Computed values

crystal & space group & case & functional & total energy per atom referenced to zero strain [meV atom⁻¹] & average of the two in-plane principal stresses (tension taken as positive) [GPa] \\
\hline
HfO2 (hafnia) & Pca21 & -3.6% (001) biaxial strain & PET-OMAD-S (machine-learned potential) & 45.38 & -19.38 \\